ωB97M(2)//PBE0-D3(BJ) gives the gas-phase reaction SnI4 + H2S → SnI3(SH) + HI (remark: not checked against measurements) a reaction enthalpy at 298 K of 48.5 kJ/mol.
PBE0-D3(BJ) gives the gas-phase reaction InMe2(StBu) → InMe2(SH) + Me2C=CH2 (remark: not checked against measurements) a reaction enthalpy at 298 K of 72.2 kJ/mol and a reaction entropy at 298 K and 1 bar of 188 J/(mol K).